DFT results

compound	symmetry	system	method	result
Co$_{4}$FeSc	F-43m	-	r2SCAN meta-GGA	mean atomic volume 12.6 Å3/atom
K$_{3}$O$_{4}$V	P-1	start: r²SCAN	G0W0@r²SCAN	min. E$_{g}$^dir (G0W0, r2SCAN start) 6.88 eV; G₀W₀/r²SCAN gap difference E$_{g}$(direct) − E$_{g}$(fundamental) 0.09 eV